First-principles data

Within derived from the RPA on formation and cohesion (on PBEsol's orbitals), LaB2N3 in Cm is found to have a RPA formation energy per N atom of -2.55 eV.